Crystal; System; Theory; Remark; Result
elementary step HCl* → Cl* + H* on O/Mo(110) (O precoverage 10.7 nm⁻²); 1.12 nm² cell; harmonic transition-state theory on RPBE//rev-vdW-DF2; "an adsorbed state may be short-lived; the layer has a lower arrangement that the search missed; the saddle is mainly another motion than the bond's breaking"; "log10 of the forward rate coefficient in s⁻¹ at 200 °C 8.4; log10 of the forward rate coefficient in s⁻¹ at 300 °C 9.2; log10 of the forward rate coefficient in s⁻¹ at 400 °C 9.7"
reaction Ir(hfac)* + O* → Ir* + CF3C(O)2CHC(CF3)O* on Ir(111); hfac: hexafluoroacetylacetonate; harmonic transition-state theory on optB88-vdW//rev-vdW-DF2; "the same calculation in rev-vdW-DF2 missed its lab check on barriers; the saddle is only one stage's, and another may be higher; DFT didn't follow the whole path"; "200 °C forward rate constant per site at unit coverages, log10(k/s⁻¹) -11.1; 300 °C forward rate constant per site at unit coverages, log10(k/s⁻¹) -7.3; 400 °C forward rate constant per site at unit coverages, log10(k/s⁻¹) -4.6; log10 of the reverse rate constant in s⁻¹ at 300 °C, per site at unit coverages -0.1"
step from cyclo[C(CHCH)CHCHCHCH]* and O* (initial state) to cyclo[C(CHC)CHCHCHCH]* and OH* (final state) on the Ru(0001) facet; -; harmonic transition-state theory on RPBE//rev-vdW-DF2; -; "200 °C forward rate constant per site at unit coverages, log10(k/s⁻¹) -1.0; 300 °C forward rate constant per site at unit coverages, log10(k/s⁻¹) 1.6; 400 °C forward rate constant per site at unit coverages, log10(k/s⁻¹) 3.3; log10 of the reverse rate constant in s⁻¹ at 300 °C, per site at unit coverages 5.0"
elementary step SiN(CH3)2* + H* → HN(CH3)2* + Si* on CoSi(100) with mixed Co/Si termination; -; harmonic transition-state theory on RPBE//rev-vdW-DF2; "the saddle is only one stage's, and another may be higher; DFT didn't follow the whole path"; "200 °C forward rate constant per site at unit coverages, log10(k/s⁻¹) 7.5; 300 °C forward rate constant per site at unit coverages, log10(k/s⁻¹) 8.6; 400 °C forward rate constant per site at unit coverages, log10(k/s⁻¹) 9.4; log10 of the reverse rate constant in s⁻¹ at 300 °C, per site at unit coverages 4.8"
*CH3CC → *CH2CC + *H over Co(0001); -; harmonic transition-state theory on RPBE//rev-vdW-DF2; -; "log10 of the forward rate coefficient in s⁻¹ at 200 °C 4.2; log10 of the forward rate coefficient in s⁻¹ at 300 °C 5.7; log10 of the forward rate coefficient in s⁻¹ at 400 °C 6.8; log10 of the reverse rate constant in s⁻¹ at 300 °C, per site at unit coverages 8.8"
RhCl(CO)* dissociation to RhCl* + CO* on CO-precovered Rh(111) (6.0 CO nm⁻²); 1.01 nm² cell; harmonic transition-state theory on r²SCAN+rVV10//rev-vdW-DF2; "the same calculation in rev-vdW-DF2 missed its lab check on clean surfaces' barriers; only an estimate, as no saddle converged; the slab's lower magnetic state isn't used; may be too fast, as any rise to the separated fragments isn't counted"; "log10 of the forward rate coefficient in s⁻¹ at 200 °C 4.5; log10 of the forward rate coefficient in s⁻¹ at 300 °C 6.0; log10 of the forward rate coefficient in s⁻¹ at 400 °C 7.1"
reaction Ti(N(CH3)2)2Cl2* + H* → Ti(N(CH3)2)2Cl* + HCl* on Si-terminated C54-TiSi2(111); -; harmonic transition-state theory on rev-vdW-DF2; this method missed its lab check on barriers; "200 °C forward rate constant per site at unit coverages, log10(k/s⁻¹) -6.1; 300 °C forward rate constant per site at unit coverages, log10(k/s⁻¹) -2.6; 400 °C forward rate constant per site at unit coverages, log10(k/s⁻¹) -0.2; log10 of the reverse rate constant in s⁻¹ at 300 °C, per site at unit coverages 8.2"
the reaction Ti(N(CH3)2)2(NH3)Cl2* → Ti(N(CH3)2)2Cl2* + NH3* on N/Ti-terminated TiN(100); -; harmonic transition-state theory on optB88-vdW//rev-vdW-DF2; the same calculation in rev-vdW-DF2 missed its lab check on barriers; "log10 of the forward rate coefficient in s⁻¹ at 200 °C 0.7; log10 of the forward rate coefficient in s⁻¹ at 300 °C 2.9; log10 of the forward rate coefficient in s⁻¹ at 400 °C 4.5; log10 of the reverse rate constant in s⁻¹ at 300 °C, per site at unit coverages 3.3"
reaction Me-amd* + HI* → HMe-amd* + I* on Cu(111); HMe-amd: N,N'-dimethylacetamidine, Me-amd: N,N'-dimethylacetamidinate; harmonic transition-state theory on r²SCAN+rVV10//rev-vdW-DF2; "the same calculation in rev-vdW-DF2 missed its lab check on barriers; probably too high; no saddle, as the path falls straight to the products"; "200 °C forward rate constant per site at unit coverages, log10(k/s⁻¹) 13.0; 300 °C forward rate constant per site at unit coverages, log10(k/s⁻¹) 13.1; 400 °C forward rate constant per site at unit coverages, log10(k/s⁻¹) 13.1; log10 of the reverse rate constant in s⁻¹ at 300 °C, per site at unit coverages 0.0"